{"compound": "Ge1 O7 Sc2 Si1", "space_group": "Cm", "method": "HSE", "remark": "doubtful: it includes the strain energy of another functional's geometry", "Sc2Si2O7–Sc2Ge2O7 mixing energy (C2/m endmembers as reference) [meV/atom]": 4.721}